1. lone aluminum adatom at an A step on Al(111) whose edge has cobalt in every second site: RPBE (remark: the same calculation in r2SCAN+rVV10 missed its lab check on barriers; the adatom is metastable, as it's lower once it enters or rearranges the surface; it may sink or react before it hops; the clean slab's structure differs between functionals; the added element's arrangement is assumed) energy barrier for an adatom at the upper step edge to hop down to the lower terrace 0.380 eV, E_a for step descent by exchange (initial state at the upper step edge) 0.388 eV